Computed values

Compound	Functional	W-F distance (new bond in the first product) [Å]	W-F Mayer bond order (new bond in the first product)	Hirshfeld charge on the W in the first product [e]	H-Cl distance (new bond in the second product) [Å]	H-Cl Mayer bond order (new bond in the second product)
WCl3F2 + HF → WCl2F3 + HCl (gas-phase protonolysis)	ωB97X-D3(BJ)	1.89	0.94	0.77	1.28	0.99